Calculated properties

r²SCAN with HSE06 band edges predicts that a Ge_In center in InAl3P4 [P-43m] (chemically ordered alloy, growth conditions giving the lowest formation energy, Δμ(Ge) = 0 eV, Δμ(In) = -0.71 eV with respect to elemental Ge and In) (remark: not checked against measurements) has an energy of formation for net charge +1 with the electron chemical potential at the VBM of -1.24 eV, an energy of formation for net charge -1 with the electron chemical potential at the VBM of 3.36 eV and a defect formation energy at mid-gap of -0.04 eV.
RPBE on rescaled r²SCAN geometries predicts that a free-standing 0.62 nm diameter [110] nanowire of Al2Sc [Fd-3m] (9 atoms per repeat, as Al6Sc3, 300 K, current along the wire) (remark: not checked against measurements; functionals differ widely on its moments) has a ballistic Landauer conductance of 1.71 G₀, a ballistic conductance per unit area of 0.428 ×10¹⁵ S/m², a ballistic conductance per unit area relative to bulk of 0.802, a conductivity relative to bulk at the same constant relaxation time of 0.508 and a percentage of ballistic conductance carried by majority-spin electrons of 17 %.
PBEsol predicts that randomly placed Ga atoms on Al sites in copper dialuminide [I4/mcm] (9% of Al sites, equivalent to 6.2 per 100 total lattice sites) has a minimum Ga–Ga nearest-neighbor distance of 2.65 angstrom, a minimum Ga–Cu nearest-neighbor distance of 2.55 angstrom, a minimum Ga–Al nearest-neighbor distance of 2.65 angstrom, a minimum Cu–Cu nearest-neighbor distance of 2.40 angstrom, a minimum Cu–Al nearest-neighbor distance of 2.53 angstrom and a minimum Al–Al nearest-neighbor distance of 2.69 angstrom.
r²SCAN+rVV10 predicts that initially bare W(110), after adsorbing 1.2 N per nm² (0.85 nm² cell) (remark: from a provisional projection) has a mean ICOHP of the intact W–W back bonds before modification, for surface W bonded to 1 N of the added atoms of -2.60 eV and a post-modification mean ICOHP of surviving W-W back bonds at surface W bonded to 1 added N of -2.28 eV.
HSE06 on r²SCAN+rVV10 geometries predicts that a bilayer of GaSe-type GaInTe2 (Te-Ga-In-Te from the bottom) on GaSe-type GaInTe2 (Te-In-Ga-Te from the bottom) in AbbA BaaB stacking (stacking written from the bottom layer up, anion sites capitalized) (remark: not checked against measurements) has a calculated E_gap of 1.5 eV.
rev-vdW-DF2 gives SiH(CH3)3* → SiH(CH3)2* + CH3* on Ru(0001) precovered with 11.8 F atoms/nm² (1.02 nm² surface supercell) (remark: this method missed its lab check on clean surfaces' barriers; only an estimate, as no saddle converged; the clean surface's value is doubtful) an ETS(covered) − ETS(clean), both relative to the gas phase of 0.63 eV.
rev-vdW-DF2 gives interstitial fluorine just below the silicon-terminated (112) surface of tetragonal MoSi2 (adsorbate density 9.7 F nm⁻² (8/cell), lowest-energy subsurface position of the weakest-bound atom for depths down to 2.15 Å, remaining adsorbates on the surface) a vertical position of F above the clean surface's outermost atoms of -2.31 angstrom, a F–Si NN distance of 1.76 angstrom, a F–Mo NN distance of 2.15 angstrom, a r(F···F) to the closest other F in the layer of 4.01 angstrom and a Bader charge of the fluorine atom of -0.94 e.
HSE06 gives the Si_As-Va_Ga associate in zinc-blende gallium monoarsenide [F-43m] (most stable geometry for each charge state) (remark: it may have changed its form) an E_f(ε) − E_f(0) for charge state q = -2 with EF at the VBM, biaxial strain ε = -2% in the (001) plane, most favorable orientation of -466 meV.